Calculations on In2Ga2NSb3 [R3m] with DFT-PBE yield a formation energy of 0.22 eV per atom.

Calculations on Sc5AlN6 [C2/m] with DFT-PBE yield a formation energy of -1.74 eV per atom.

Calculations on Li2AgAl [F-43m] with PET-OMat-S (machine-learned potential) yield a formation energy of -0.26 eV per atom.

With rev-vdW-DF2, we obtain for NbReTe4 [P-6m2] a formation energy of -0.13 eV per atom.

With DFT-r2SCAN, we obtain for SnGeS3Se [P1] a formation energy of -0.41 eV per atom.

Calculations on Cu2V4O9 [P-3c1] with PBE+U yield a formation energy of -2.02 eV per atom.

Calculations on Mn3PtO [P-4m2] with DFT-PBEsol yield a formation energy of -0.57 eV per atom.

With DFT-PBE, we obtain for Ru4SiGe [P-6m2] a formation energy of -0.02 eV per atom.

With DFT-PBEsol, we obtain for Au2Co7Sn3 [P3m1] a formation energy of 0.11 eV per atom.

With SevenNet-0 (machine-learned potential), we obtain for TaSi3C4 [P3m1] a formation energy of -0.21 eV per atom.

Calculations on In3GaTe2Se2 [F222] with WC yield a formation energy of -0.29 eV per atom.

With DFT (LDA), we obtain for InGa2Sb3 [P3m1] a formation energy of -0.10 eV per atom.